DFT results

At the r2SCAN on PBEsol geometries level, randomly distributed C interstitials in AlNi [Pm-3m] (concentration of 11.8 per 100 lattice sites, starting from the MLIP-selected site) (remark: the interstitials may not be on their most stable site; many interstitials left their starting site; a cell changed shape, which a film might not allow) shows a change in energy per interstitial (if begun instead on the site that a DFT search chose) of 0.00 eV.